Computed values

Mg segregated at the Σ5 (310)[001] symmetric tilt grain boundary in fcc Cu, replacing Cu at the most open boundary site, coverage of one solute atom per 0.81 nm² by r2SCAN (remark: this method missed its lab check) => solute binding energy relative to a substitutional site in bulk Cu, negative if bound -0.93 eV